DFT results

Q: What does r2SCAN+rVV10 give for polar o-Hf0.5Zr0.5O2 with 6.25% of the cations replaced by Al and 1.56% of the O sites left vacant as compensation (coherently strained (111) film, +1% biaxial, disorder represented by one Hf15Zr15Al2O63 quasirandom cell, single ferroelectric domain, 1-axis long, 3-axis parallel to the fluorite-referenced polarization)?
A: The frozen-ion piezoelectric stress coefficient e33 is 0.54 C m⁻², the e33^int is -1.79 C m⁻² and the unrelaxed-ion elastic constant C33 is 438 GPa.

Task: estimate the ωB97M-V//PBE0-D3(BJ) result for the gas-phase reaction Sc(dmp)3 → Sc(dmp)2 + dmp (dmp: 3-dimethylaminopropyl) (remark: not checked against measurements; the functionals disagree widely).
Answer: bond dissociation energy at 298 K (as an enthalpy) 335.6 kJ mol⁻¹, G(products) − G(reactants) at 298 K and 1 bar 262 kJ mol⁻¹, G(products) − G(reactants) at 500 K and 1 bar 211 kJ mol⁻¹ and G(products) − G(reactants) at 700 K and 1 bar 162 kJ mol⁻¹

Q: What does transition-state theory on HSE06-D3(BJ)//r2SCAN+rVV10 give for the reaction MoCl5 → MoCl4* + Cl* at a full inhibitor layer of aniline (bound by aniline + OH* → C6H6N* + H2O; 4.5 per nm²) on amorphous Al2O3 with 7.2 OH per nm² (1.11 nm² cell, gas at 10 Pa) (remark: not checked against measurements; a structure isn't fully relaxed; from a constrained structure, not a true saddle; its electronic state is in doubt; one patch of a glass that a learned potential made; the slab has a lower form; with estimated vibrations)?
A: The decadic logarithm of the rate coefficient in s⁻¹ for reaction out of the adsorbed state at 400 °C is -13.8.

Task: estimate the HSE06 on r2SCAN geometries result for copper interstitial in amorphous MgAl2O4 (charge 0 e, most stable site in each amorphous cell, cell-averaged) (remark: not checked against measurements; a learned potential made the glass).
Answer: solution energy referenced to the isolated Cu atom -0.23 eV

Q: What does r2SCAN+rVV10//rev-vdW-DF2 give for the reaction Al(CH3)2ClI* → Al(CH3)2I* + Cl* on Al/Sc-terminated Al3Sc(111) (remark: this method puts whole depositions too far uphill)?
A: The ΔE of reaction with adsorbates at infinite separation is -0.23 eV.

Task: estimate the scalar-relativistic LDA result for a single gas-phase pair of neutral He and Xe atoms (lowest electronic state found, relative to the separated-atom limit) (remark: the same calculation in r2SCAN missed its lab check on noble gases' repulsion below 80 eV).
Answer: interaction energy ΔE_int at 1.4 Å 9.446 eV, interaction energy ΔE_int at 1.5 Å 6.985 eV, interaction energy ΔE_int at 1.6 Å 5.131 eV, interaction energy ΔE_int at 1.8 Å 2.697 eV, interaction energy ΔE_int at 2 Å 1.360 eV and interaction energy ΔE_int at 2.2 Å 0.650 eV

Task: estimate the ωB97M-V//ωB97X-D3(BJ) result for the gas-phase dissociation Si(vinyl)F2⁻ → SiF2 + C2H3⁻ (remark: not checked against measurements).
Answer: dissociation energy D_0 3.11 eV

Task: estimate the DD-r2SCAN result for V_O in cubic Y2O3 in Ia-3 (spin-polarized, total moment 1 μB at charge state +1 and 0 μB at charge state 0) (remark: such values missed their lab check).
Answer: PL FWHM (0 K, electron capture, initial charge +1) 0.47 eV

Task: estimate the DD-PBE0 on HSE06 geometries result for a nearest-neighbor N_O–H_i pair in monoclinic ZrO2 in P2_1/c (charge -1, spin 1/2, on the O site with 3 Zr at a mean 2.09 Å, about C1 symmetry, nucleus: Zr with 6 O at 2.13 to 2.28 Å, 1 N at 2.17 Å and 1 H at 2.41 Å, with the most spin) (remark: not checked against measurements; this charge is never the stable one).
Answer: ⁹¹Zr quadrupole coupling constant CQ 23.6 MHz

Task: estimate the DD-RSH-CAM result for N_i in Dy2O3 in Ia-3 (remark: a lower state may be missing; the guest may have taken a host atom's site; the host's gap may be too wide; this method missed its lab check; 4f levels left out).
Answer: charge-state transition level (1-/3-) referenced to the VBM 4.57 eV and charge-state transition level (1-/3-) under the CBM 2.17 eV

Task: estimate the DFT (r2SCAN) result for interstitial H in amorphous InGaZnO4 of low density (5.53 g/cm³) (168-atom sample no. 6, Fermi level at the conduction band minimum, against ½H2) (remark: a learned potential made the glass; not checked against measurements; includes a lasting rearrangement of the glass).
Answer: ΔEf of OH adjacent to two trapped electrons at its lowest-energy site (q = -1) -0.11 eV

Q: What does PBEsol (partly with r2SCAN force constants) + T-matrix and Boltzmann transport give for F_O in wurtzite ZnO in P6_3mc (charge state +1, free-carrier scattering neglected, defect concentration 1 × 10²⁰ cm⁻³, directionally averaged) (remark: the same calculation in r2SCAN missed its lab check on dopants that give free carriers)?
A: The lattice thermal conductivity at 300 K with defect scattering from the mass difference only is 46.3 W/m-K.

Q: What does rev-vdW-DF2 give for adsorbed CH3CH2CH3 on Rh(111) (remark: this method missed its lab check on binding energies)?
A: The harmonic Gibbs free energy of adsorption at 10 Pa and 200 °C is 0.64 eV, the harmonic Gibbs free energy of adsorption at 10 Pa and 300 °C is 0.86 eV and the harmonic Gibbs free energy of adsorption at 10 Pa and 400 °C is 1.07 eV.

Task: estimate the ωB97M-V/SMD//B3LYP-D4 with 12 explicit outer waters plus a DLPNO-CCSD(T) correction found without them result for the aqueous equilibrium [P(OH)4]⁺ ⇌ [PO(OH)3] + H⁺ (remark: the same calculation in ωB97M-V/SMD missed its lab check; the method's mean absolute error on like measurements is 1.9 log units; a structure keeps a stray imaginary mode; a species often fell apart among outer waters).
Answer: pK_a at 25 °C -0.3

Q: What does RPBE + dilute-defect thermodynamics give for Ti_Al in Al3Ti in I4/mmm (D0_22 phase, 2-fold Wyckoff position with site symmetry 4/mmm) (remark: not checked against measurements)?
A: The apparent defect formation energy at 300 °C, stoichiometric composition is 1.23 eV, the apparent activation energy of defect formation at 300 °C for a 0.2 at.% Al excess is 2.45 eV and the apparent activation energy of defect formation at 300 °C for a 0.2 at.% Ti excess is 0.00 eV.

Task: estimate the r2SCAN+rVV10 result for HfO2:Y,Nb (6.25 and 6.25 cat%, respectively) in the monoclinic P21/c phase (zero stress, one Hf28Y2Nb2O64 special quasirandom structure (SQS)).
Answer: average Bader charge per Y atom 2.24 e, average Bader charge per Hf atom 2.72 e, average Bader charge per Nb atom 2.88 e and average Bader charge per O atom -1.35 e

Task: estimate the transition-state theory on r2SCAN+rVV10 result for MoCl5 adsorbed on a full inhibitor layer of 1,3-dimethylimidazol-2-ylidene (bound by IMe → C5H7N2* + ½ H2; 3.4 per nm²) on bare TiN(100) (1.78 nm² cell) (remark: not checked against measurements; with estimated vibrations).
Answer: Arrhenius Ea for molecular desorption at 400 °C 4.79 eV, log10 of the frequency factor for molecular desorption in s⁻¹ at 400 °C 19.3, log10 of the first-order rate constant for molecular desorption in s⁻¹ at 250 °C -26.9, log10 of the first-order rate constant for molecular desorption in s⁻¹ at 400 °C -16.6 and log10 of the first-order rate constant for molecular desorption in s⁻¹ at 550 °C -10.1

Q: What does DFT (r2SCAN) give for interstitial C in Nb in Im-3m (remark: not checked against measurements)?
A: The formation energy relative to the most stable C site is 0.00 eV.

Q: What does optB88-vdW//rev-vdW-DF2 give for the reaction SiI2N(CH3)2* → SiIN(CH3)2* + I* on Si-terminated NbSi2(10-12) (remark: the same calculation in rev-vdW-DF2 missed its lab check)?
A: The Ea from the adsorbed reactant is 0.25 eV.

Task: estimate the rev-vdW-DF2 result for CH3CCH2 on a C54 TiSi2(131) surface terminated by both Si and Ti atoms (indexed with a < b < c).
Answer: shortest C-Si distance (adsorbate C, surface Si) 1.94 Å, shortest C-Ti distance (adsorbate C, surface Ti) 2.23 Å, shortest H-Ti distance (adsorbate H, surface Ti) 2.12 Å, longest C-H bond length in the adsorbate 1.14 Å and intramolecular C–C bond length of the adsorbed species 1.52 Å

Task: estimate the rev-vdW-DF2 result for the reaction SiI2OCH(CH2N(CH3)2)(CH3)* → dmap* + SiI2* on Ni/Si-terminated NiSi(111) (dmap: 1-dimethylamino-2-propoxide).
Answer: TS O···Si distance (bond cleavage) 2.28 Å, magnitude of the TS imaginary frequency with the slab atoms held fixed 80 1/cm, Q_ads^TS (Bader, net) -0.75 e and ZPE correction to the forward barrier -0.03 eV

Q: What does ωB97X-D3(BJ) give for gaseous ZrO2⁺ (doublet, cation of: zirconium dioxide)?
A: The zero-point energy is 0.116 eV.

Q: What does r2SCAN + Boltzmann transport with a constant relaxation time give for Ni3Si in Pm-3m (r2SCAN structure) (remark: this method missed its lab check on Hall coefficients for a constant mean free path; the mean Hall coefficient's sign depends on the scattering that is assumed)?
A: The weak-field ordinary Hall coefficient at 295 K is -7.27 ×10⁻¹⁰ m³/C.

Task: estimate the ωB97M-V//ωB97X-D3(BJ) result for the gas-phase dissociative ionization e⁻ + SiH(OEt)2 → SiH(OEt) + OEt⁺ (rearranged) + 2 e⁻ (remark: not checked against measurements).
Answer: thermochemical threshold at 0 K 9.38 eV